formula; space group; system; functional; net magnetic moment μ [Bohr magnetons per atom]
europium silver silicide (EuAg2Si2); I4/mmm; biaxially strained by +0.8% in the (110) plane; DFT-PBEsol; 1.3
Re3Se2Te4; P-6m2; -; HSEsol; 0.2
TaMn2S6; C2/m; spins ferromagnetic; vdW-DF-cx; 0.6
Mo2CrPdN; P4/mmm; -; DFT-PBEsol; 0.1